Calculated properties

RuH(PF₂) on Ru(0001) by optB88-vdW//rev-vdW-DF2 (remark: the same calculation in rev-vdW-DF2 missed its lab check) → ΔE_f [Ru(s), HF(g), PH₃(g), H₂(g) reference] -2.10 eV
N on O's site in amorphous Ga2O3, at an O site originally bonded to Ga at 1.83 Å, Ga at 1.91 Å, Ga at 1.92 Å, Fermi level at the conduction band minimum, against ½N2 and ½O2 by r2SCAN meta-GGA (remark: a learned potential made the glass; not checked against measurements, and a related check on crystals missed; one site in one model) → formation energy in charge state +1 6.36 eV, formation energy in charge state -1 3.37 eV
CH₃C(CH)NC on Ni(111) by RPBE//rev-vdW-DF2 (remark: the same calculation in rev-vdW-DF2 missed its lab check) → energy of formation from CH₄(g), NH₃(g) and H₂(g) 6.32 eV
SiH3SiH2SiH2 adsorbed on Si-terminated hexagonal MoSi2(10-11) by r2SCAN+rVV10//rev-vdW-DF2 (remark: the same calculation in rev-vdW-DF2 missed its lab check; a bond is so stretched that an adsorbate may be little more than its pieces; some starts fell apart, so it may be short-lived) → formation energy relative to SiH₄(g) and H₂(g) -1.24 eV